According to rVV10, C₁₈H₁₂Br₄ in No. 2 ((001) in-plane biaxial strain of -1.2%) (remark: doubtful) has a hole effective mass (harmonic mean over directions) of 0.461 m_e.

At the HSE06 level, SrCaAgMg in Cm (remark: doubtful: it includes the strain energy of another functional's geometry) shows a heat of formation of -0.12 eV per atom.